[GGA-PBE] YAl2 (space group Fd-3m) (remark: doubtful): density of states within about 0.2 eV of the Fermi level = 0.591 states/eV per atom
[r²SCAN] Mg2Co3Ni3C2 (space group #115): density of states within about 0.2 eV of the Fermi level = 0.535 states/eV per atom
[GGA-PBEsol] Au (space group #229): density of states within about 0.2 eV of the Fermi level = 0.298 states/eV per atom, mean Fermi velocity = 13.54 10⁵ m/s
[AM05] NiPt3Pd2Au2 (space group #42), (010) biaxial strain, ε = +2.25%: density of states within about 0.2 eV of the Fermi level = 1.524 states/eV per atom, spin polarisation near the Fermi level = -44.74 %, largest spin moment on one atom = 0.827 μB
[GGA-PBEsol] TiBiFe2O6 (space group #146), (11-20) biaxial strain, ε = -3%: density of states within about 0.2 eV of the Fermi level = 0.730 states/eV per atom, largest spin moment on one atom = 3.483 μB, energy relative to the unstrained cell = 12.65 meV/atom, mean in-plane stress, positive in tension = -6.012 GPa
[r2SCAN+rVV10] GdRu2Ge2 (space group #139), (001) in-plane biaxial strain of +1%, no out-of-plane cell relaxation: density of states within about 0.2 eV of the Fermi level = 0.488 states/eV per atom, spin polarisation near the Fermi level = -4.42 %, largest spin moment on one atom = 6.832 μB
[rVV10] Pb3Si (space group #156): density of states within about 0.2 eV of the Fermi level = 0.489 states/eV per atom
[GGA-PBE] Fe2MnNiB4 (space group #6): density of states within about 0.2 eV of the Fermi level = 0.384 states/eV per atom, spin polarisation near the Fermi level = -44.60 %, largest spin moment on one atom = 1.617 μB
[PBE+D3(BJ)] TaWS3Se (space group #156): density of states within about 0.2 eV of the Fermi level = 0.425 states/eV per atom
[GGA-PBEsol] B2 RuAl, -1.6% uniaxial deformation along [001]: density of states within about 0.2 eV of the Fermi level = 0.768 states/eV per atom, mean Fermi velocity = 5.706 10⁵ m/s, energy relative to the unstrained cell = 2.679 meV/atom, uniaxial stress, positive in tension = -4.069 GPa
[GGA-PBE] V2WNb2C5 (space group #166), (0001) biaxial strain, ε = +1%: density of states within about 0.2 eV of the Fermi level = 0.512 states/eV per atom
[LDA] LaYN2 (space group #123) (remark: doubtful): density of states within about 0.2 eV of the Fermi level = 0.115 states/eV per atom
[GGA-PBE] Fe2Co3Pt3 (space group #115), +2.4% uniaxial deformation along [001]: density of states within about 0.2 eV of the Fermi level = 0.845 states/eV per atom, spin polarisation near the Fermi level = -59.54 %, largest spin moment on one atom = 2.997 μB, energy relative to the unstrained cell = 3.635 meV/atom, uniaxial stress, positive in tension = 3.849 GPa
[GGA-PBE] Hf3NiSi4 (space group #6), constrained to the Ti3NiSi4 lattice: density of states within about 0.2 eV of the Fermi level = 0.406 states/eV per atom
[GGA-PBEsol] ZrMo3N4 (space group #65): density of states within about 0.2 eV of the Fermi level = 0.615 states/eV per atom
[PW91] Zr2Nb4C3 (space group #164): density of states within about 0.2 eV of the Fermi level = 0.626 states/eV per atom